DFT results

formula & space group & system & theory & remark & result & measured \\
\hline
SmCdSn & P-62m & - & DFT-r2SCAN & 4f levels left out & theoretical band gap 0.00 eV & - \\
perovskite NdRhO3 & Pnma & - & DFT-r2SCAN & - & energy of formation -2.35 eV per atom & - \\
CrRh2Te4 & C2/m, #12 & - & r2SCAN+rVV10 & - & density 7.98 g/cm³; energy above competing phases 16 meV/atom; cohesive energy 4.06 eV/atom; states at Fermi level 0.34 per eV per atom & - \\
LiBaHTe & P3m1 & - & r2SCAN+rVV10 & - & density 4.83 g/cm³; cohesive energy 3.47 eV/atom & - \\
Sc3CoC4 (1 0 1) surface & Immm, #71 & spin-paired calculation & DFT-r2SCAN & - & surface energy 2.27 J/m² & - \\
Li2PtAl & F-43m, #216 & - & r2SCAN+rVV10 & - & net moment 0.00 μB per atom & - \\
Mg3HgTe4 & P-43m, #215 & - & derived from HSE06, and from the study of doping limits (r2SCAN+rVV10, against HSE06's band edges) & - & span between the two doping limits 0.84 eV & - \\
BAs & R3m, #160 & - & DFT-HSE06 & - & theoretical least direct gap 3.30 eV & BAs (F-43m): smallest direct gap 4.12 eV (298 K, ellipsometry) \\